Simulation summary

otherwise bare Si(001)-(2×1) with one Ge atom immediately beneath the site, reaction SiH3* → SiH2* + H* (decomposition of an adsorbed fragment; the group's H moves to a surface Si atom that is three or more bonds from its site, and its Si atom bonds to a surface Si atom that is bonded to its site) at the two atoms of one dimer (Si-SiH3 and Si-H), 2.36 nm² cell by r2SCAN+rVV10 (remark: a bare dimer is flat rather than buckled in some state; other bonds change too; the product isn't quite the equation's) → zero-point correction to the reaction energy -0.01 eV
Ti(CH₃)Cl₃* → Ti(CH₂)Cl₃* + H* on N/Ti-terminated TiN(100) by optB88-vdW//rev-vdW-DF2 (remark: this method puts whole depositions too far uphill) → reaction energy (each species adsorbed separately) 0.95 eV
reaction RhCl(CO)₂(a) → Rh(CO)₂(a) + Cl(a) on RhSi(011) in the MnP structure with Si termination (axes b < a < c) by harmonic transition-state theory on r2SCAN+rVV10//rev-vdW-DF2 (remark: the same calculation in rev-vdW-DF2 missed its lab check on barriers; it probably has a faster way to split) → log10 of the forward rate constant in s⁻¹ (200 °C) 10.7, log10 of the forward rate constant in s⁻¹ (300 °C) 11.1, log10 of the forward rate constant in s⁻¹ (400 °C) 11.4, log10 of the backward rate constant in s⁻¹ (300 °C, per site at unit coverages) 4.5, log10 of the reaction probability per collision from the gas (300 °C) 0.0
H-transfer step from adsorbed BH₂N(CH₃)₂ to the W(110) surface, BH₂N(CH₃)₂* → BHN(CH₃)₂* + H* by rev-vdW-DF2 (remark: not checked against measurements) → reaction energy (each species adsorbed separately) 0.00 eV
the gas-phase dissociation BO(OH)⁺ → BO + OH⁺ by ωB97M-V//ωB97X-D3(BJ) (remark: not checked against measurements) → dissociation energy at 0 K 7.35 eV
aqueous cleavage of the B-O bond of [B(OH)2(OOH)-OH]⁻ by H2O2 (keeping its O-O bond), 3 further explicit waters, etchant at 1 mol/L, dissociative path by ωB97M-V/SMD//B3LYP-D4 (remark: this method missed its lab check) → Gibbs energy of the reactant complex relative to the separated reactants (25 °C) 9.0 kJ/mol, Gibbs energy of the first transition state relative to the separated reactants (B-O breaks and H transfer, 25 °C) 63.4 kJ/mol, Gibbs energy of the intermediate relative to the separated reactants (with the bond broken and nothing in its place, 25 °C) 32.1 kJ/mol, Gibbs energy of the second transition state relative to the separated reactants (B-O forms, 25 °C) 56.0 kJ/mol, Gibbs energy of the product complex relative to the separated reactants (25 °C) 3.5 kJ/mol
clean molybdenum (110) surface, MoO2Cl2 adsorbed on a full inhibitor layer of C6H6 (bound by C6H6 → C6H5* + ½ H2; 2.6 per nm²), 1.54 nm² cell, gas at 10 Pa by transition-state theory on rev-vdW-DF2//r2SCAN+rVV10 (remark: not checked against measurements; it binds more strongly between the inhibitors; with estimated vibrations) → log10 of the equilibrium fractional coverage by the intact molecule, ignoring reactions (400 °C) -4.8
gas-phase abstraction Ir(acac)(CO)2 + H → Ir(CH3C(O)CHC(CH2)O)(CO)2 + H2, acac: acetylacetonate by ωB97M-V//ωB97X-D3(BJ) (remark: this method missed its lab check on activation energies) → activation enthalpy at 298 K (from separated reactants, doublet path) 30.2 kJ/mol
decomposition of adsorbed CH₂C(C)O to adsorbed CH₂CO and adsorbed atomic carbon on the Rh(111) surface by harmonic transition-state theory on rev-vdW-DF2 (remark: this method missed its lab check on barriers) → log10 of the forward rate constant in s⁻¹ (200 °C) 8.3, log10 of the forward rate constant in s⁻¹ (300 °C) 9.3, log10 of the forward rate constant in s⁻¹ (400 °C) 10.0, log10 of the backward rate constant in s⁻¹ (300 °C, per site at unit coverages) 6.0
H-transfer step from adsorbed CHICO to the Ru(0001) surface, CHICO* → CICO* + H* by optB88-vdW//rev-vdW-DF2 (remark: not checked against measurements) → reaction energy (each species adsorbed separately) 3.30 eV
rutile TiO₂ [#136], Br_{O} center by r²SCAN → distance from the Br atom to its nearest neighbour, Ti (charge +1) 2.36 Å, displacement of the Br atom from the lattice site (charge +1) 0.32 Å, distance from the Br atom to its nearest neighbour, Ti (charge 0) 2.37 Å, displacement of the Br atom from the lattice site (charge 0) 0.33 Å
gaseous CH2FCHF2, name: 1,1,2-trifluoroethane by ωB97M-V//ωB97X-D3(BJ) → change in the cation's energy on relaxing from the neutral's geometry -1.12 eV
metal-insulator-metal stack (monoclinic HfO₂(001), Ti₃AlC(001) electrodes), O atom (bonded to 1 Al at 1.90 Å, 2 Hf at 2.05 to 2.17 Å and 1 Ti at 2.33 Å; 1.6 Å into the monoclinic HfO2(001) from the electrode's outer plane) in a stack by r2SCAN ΔSCF (remark: atoms' shifts narrowly missed their lab check; one small model of the interface; the stack's own moments are left out; the shift's zero is unsure by a few tenths of an eV) → core-level O 1s binding-energy shift (relative to the mean line 3 to 5.5 Å from the metal in the monoclinic HfO2(001)) -0.16 eV
alpha-quartz SiO₂ [#154], Ge_{Si}–F_{O} complex, charge 0, C1 symmetry, atom: the defect's F, with 1 Si as neighbours by r²SCAN → on-site force constant (stiffest axis, with all other atoms held) 37.5 eV/Å², on-site force constant (middle axis, with all other atoms held) 4.00 eV/Å², on-site force constant (softest axis, with all other atoms held) 3.44 eV/Å²
2H-WSe₂ [#194], Crᵢ center, in the growth that favours it most, with chemical potentials relative to the elements of -0.73 eV for Cr by r2SCAN+rVV10 with HSE06 band edges (remark: a lower state may be missing; not checked against measurements) → formation energy with Fermi level at valence band top (charge +2) 1.88 eV, formation energy with Fermi level at valence band top (charge +1) 1.93 eV, formation energy with Fermi level in mid gap 2.69 eV
formation of AlH* and N(CH₃)₂* from AlH(N(CH₃)₂)* on the RuAl(100) surface terminated by Al atoms by rev-vdW-DF2 (remark: this method missed its lab check) → activation barrier from the adsorbed reactant 1.13 eV